## AuPt (Pmmn)
PBEsol results
lowest Γ-point phonon frequency excluding acoustic modes (imaginary reported as negative): 69.85 1/cm

## TiCo5S6 (P-31m)
PET-OMat-S (machine-learned potential) results
polycrystalline shear modulus in the Voigt-Reuss-Hill approximation: 35.96 GPa
Young's modulus (Voigt–Reuss–Hill average): 97.12 GPa
highest Γ-point phonon frequency of the simulation cell: 352.9 1/cm
ν_VRH: 0.351
vL (polycrystal): 5.270 km/s
transverse sound velocity vt of the polycrystalline aggregate: 2.528 km/s

## GaAl5SbAs5 (P3m1), (0001) plane strained biaxially by -4.5%, remaining dimensions unchanged
SevenNet-0 (machine-learned potential) results
total energy per atom referenced to zero strain: 49.39 meV per atom
mean in-plane stress σ∥ (positive = tensile): -7.773 GPa

## CaAl2S4 (Cccm)
PBEsol results
bulk modulus: 44 GPa

## Y6P3TeS2 (C2/m), sheared by +2.25% between the [100] and [010] axes
optB86b-vdW results
electronic density of states near the Fermi level (within about 0.4 eV): 0.345 states/eV per atom

## Ni2PdO4 (Cmmm)
r²SCAN results
remark: not the ground state; doubtful: the cell and its end members may not have kept one structure
energy relative to the composition-weighted average of Ni3O4 and Pd3O4 in their Cmmm forms: -174.3 meV per atom

## ScGaAlN3 (Imm2), under uniaxial strain of +1.5% in the [010] direction
PBEsol results
calculated band gap: 1.61 eV

## Hf2AlGe2 (C2/m)
PET-OMAD-S (machine-learned potential) results
highest Γ-point phonon frequency of the simulation cell: 382.5 1/cm